Calculated properties

CoNiAl4 in P4/mmm by MS-PBEl (remark: doubtful) -> energy of mixing ΔE_mix (reference states: CoAl2 and NiAl2, both in space group Fm-3m) -2.934 meV atom⁻¹